[ωB97X-D3(BJ)] gas-phase oxidative addition Ru(chd)(CO)2 + HF → RuH(chd)F(CO)2, chd: 1,3-cyclohexadiene: Hirshfeld (stockholder) charge of ruthenium in the product = 0.34 e
[ωB97X-D3(BJ)] the gas-phase insertion RuOF4 + SiF2 → RuO(SiF3)F3 (remark: a species has a lower, rearranged form): Hirshfeld (stockholder) charge of ruthenium in the product = 0.79 e, Hirshfeld (stockholder) charge of silicon in the product = 0.53 e